DFT results

crystal, symmetry, system, method, remark, result
IGZO, R3m, "N_O, ordered cell, site: O (nearest neighbors 3 Ga, 1 Zn), charge state: -1, defect conc.: 1e20 cm^-3, carrier scattering excluded, directional avg.", r2SCAN + T-matrix and Boltzmann transport, "this method missed its lab check on dopants that give free carriers; the defect's scattering is probably a little low; the real, disordered material conducts heat much less well", lattice thermal conductivity at 300 K (free paths limited by boundaries to 20 nm) 5.58 W/(m K); lattice thermal conductivity at 300 K (free paths limited by boundaries to 100 nm) 10.0 W/(m K); lattice thermal conductivity at 300 K (free paths limited by boundaries to 1000 nm) 17.0 W/(m K)
3C-carborundum, -, "Sb_Si, charge +1, defect conc. 1E20 cm-3, w/o free-carrier scattering", PBEsol (partly with r2SCAN force constants) + T-matrix and Boltzmann transport, "the same calculation in r2SCAN missed its lab check on dopants that give free carriers; the defect's scattering is probably a little low; may not be converged in the phonon mesh; from a small supercell, whose images affect the defect strongly", lattice thermal conductivity at 300 K (free paths limited by boundaries to 20 nm) 30.3 W/(m K); lattice thermal conductivity at 300 K (free paths limited by boundaries to 100 nm) 66.2 W/(m K); lattice thermal conductivity at 300 K (free paths limited by boundaries to 1000 nm) 104 W/(m K)
C, Fd-3m, "La on C's site, charge +1, no free-carrier scattering", PBEsol (partly with r2SCAN force constants) + T-matrix and Boltzmann transport, "the same calculation in r2SCAN missed its lab check on dopants that give free carriers; from a small supercell, whose images affect the defect strongly", lattice thermal conductivity at 300 K (1e17 defects/cm³) 2280 W/(m K); lattice thermal conductivity at 300 K (1e18 defects/cm³) 2060 W/(m K); lattice thermal conductivity at 300 K (1e19 defects/cm³) 1270 W/(m K); lattice thermal conductivity at 300 K (1e20 defects/cm³) 372 W/(m K)
gallium(III) arsenide, -, "Sb_Ga, charge +2, defect conc. 1E20 cm-3, w/o free-carrier scattering", r2SCAN + T-matrix and Boltzmann transport, this method missed its lab check on dopants that give free carriers; the change in the bonds probably reaches beyond the atoms calculated, lattice thermal conductivity at 300 K (with only the defect's mass change) 35.0 W/(m K)
α-Al2O3, R-3c, "N on O's site, charge +5, N relaxed off the site, like an interstitial beside a vacancy, no free-carrier scattering, 1e20 defects/cm³", r2SCAN + T-matrix and Boltzmann transport, this method missed its lab check on dopants that give free carriers; the defect's scattering is probably a little low, lattice thermal conductivity at 300 K (perpendicular to c) 25.2 W/(m K); lattice thermal conductivity at 300 K (along c) 25.7 W/(m K)
gallium(III) nitride, -, "Er_Ga, isotropic average, with 1e20 neutral defects per cm³", r2SCAN + T-matrix and Boltzmann transport, this method missed its lab check, lattice thermal conductivity at 300 K (free paths limited by boundaries to 20 nm) 16.9 W/(m K); lattice thermal conductivity at 300 K (free paths limited by boundaries to 100 nm) 36.5 W/(m K); lattice thermal conductivity at 300 K (free paths limited by boundaries to 1000 nm) 61.4 W/(m K)
baddeleyite-type hafnium dioxide, -, "Na_Hf, charge state -3, free-carrier scattering neglected, defect concentration 1×10²⁰ cm⁻³, lattice parameters a < b < c", HSE06 (partly with r2SCAN force constants) + T-matrix and Boltzmann transport, the same calculation in r2SCAN missed its lab check on dopants that give free carriers; the defect's scattering is probably a little low; the host's anharmonic force constants fit less well than usual, lattice thermal conductivity at 300 K (along a) 10.6 W/(m K); lattice thermal conductivity at 300 K (along b) 11.4 W/(m K); lattice thermal conductivity at 300 K (perpendicular to a and b) 9.17 W/(m K)
β-gallia, -, "vacant O lattice site, threefold-coordinated O site with two octahedral Ga neighbors, charge state +2, free-carrier scattering neglected, defect concentration 1×10²⁰ cm⁻³, directionally averaged", HSE06 (partly with r2SCAN force constants) + T-matrix and Boltzmann transport, the same calculation in r2SCAN missed its lab check on dopants that give free carriers; the defect's scattering is probably a little low; a lower structure may have been missed; this charge state may not be the stable one, lattice thermal conductivity at 300 K (free paths limited by boundaries to 20 nm) 4.52 W/(m K); lattice thermal conductivity at 300 K (free paths limited by boundaries to 100 nm) 6.56 W/(m K); lattice thermal conductivity at 300 K (free paths limited by boundaries to 1000 nm) 9.40 W/(m K)